Computed values

Y4RhIr2 (R-3m, no. 166) / DFT-r2SCAN / density of states at the Fermi level 0.43 per eV per atom
Ba2NiZn6 (P-3m1, no. 164) / DFT-r2SCAN / density of states at the Fermi level 0.52 per eV per atom